DFT results

With r²SCAN, we obtain for tetragonal calcium cadmium oxide CaCd4O5 (I4/m, #87) a dNN(Cd–O) of 2.33 angstrom and a dNN(Ca–O) of 2.37 angstrom.

Calculations on monoclinic silver magnesium chromium oxide AgMgCr2O8 (C2/m, #12) with r²SCAN yield a dNN(Cr–O) of 1.59 angstrom, a dNN(Mg–O) of 2.07 angstrom and a dNN(Ag–O) of 2.17 angstrom.

Calculations on orthorhombic intermetallic La3Cu2Al3 (Cmcm, #63) with r²SCAN yield a dNN(Cu–Al) of 2.53 angstrom, a dNN(La–Cu) of 3.08 angstrom and a dNN(La–Al) of 3.10 angstrom.

With r²SCAN, we obtain for hexagonal platinum zinc germanide PtZn2Ge (P63/mmc, #194) a dNN(Pt–Ge) of 2.48 angstrom and a dNN(Pt–Zn) of 2.61 angstrom.

Calculations on monoclinic La2CoGeO6 (P21/c, #14) with r2SCAN+U yield a dNN(Ge–O) of 1.90 angstrom, a dNN(Co–O) of 2.09 angstrom and a dNN(La–O) of 2.41 angstrom.

Calculations on Er2Mo3Si4 (P21/c) with r²SCAN yield a minimum Si–Si interatomic distance of 2.50 angstrom, a dNN(Mo–Si) of 2.52 angstrom and a dNN(Er–Si) of 2.78 angstrom.

With r²SCAN, we obtain for tetragonal intermetallic Pd2PtZn3 (P4/mmm, #123) a dNN(Pd–Zn) of 2.63 angstrom and a dNN(Pt–Zn) of 2.66 angstrom.

Calculations on rhombohedral intermetallic Pd3PtCu3 (R-3, #148) with r²SCAN yield a dNN(Pt–Cu) of 2.59 angstrom and a dNN(Pd–Cu) of 2.60 angstrom.

Calculations on triclinic FeAuBrCl3 (P1, #1) with r2SCAN+U+rVV10 yield a dNN(Fe–Cl) of 2.19 angstrom, a dNN(Au–Cl) of 2.32 angstrom and a dNN(Au–Br) of 2.41 angstrom.

With r2SCAN+U, we obtain for Fr3MnF6 (I4/mmm) a dNN(Mn–F) of 1.87 angstrom and a dNN(Fr–F) of 2.87 angstrom.

With r²SCAN, we obtain for monoclinic intermetallic La4CoAg (P21/m, #11) a dNN(La–Co) of 2.67 angstrom and a dNN(La–Ag) of 3.08 angstrom.

With r²SCAN, we obtain for tetragonal yttrium iridium sulfide Y5IrS4 (I4/mmm, #139) a dNN(Y–Ir) of 2.72 angstrom and a dNN(Y–S) of 2.78 angstrom.

With r²SCAN, we obtain for cubic francium zinc fluoride FrZnF3 (Pm-3m, #221) a dNN(Zn–F) of 2.14 angstrom and a dNN(Fr–F) of 3.02 angstrom.

Calculations on hexagonal intermetallic Ni7Sn (P-6m2, #187) with r²SCAN yield a minimum Ni–Ni interatomic distance of 2.41 angstrom and a dNN(Ni–Sn) of 2.55 angstrom.

Calculations on hexagonal magnesium zirconium telluride MgZr6Te2 (P-62m, #189) with r²SCAN yield a dNN(Mg–Zr) of 2.76 angstrom and a dNN(Zr–Te) of 2.93 angstrom.

With r²SCAN, we obtain for tetragonal intermetallic Ti4TaRu5 (P4/mmm, #123) a dNN(Ti–Ru) of 2.64 angstrom and a dNN(Ta–Ru) of 2.70 angstrom.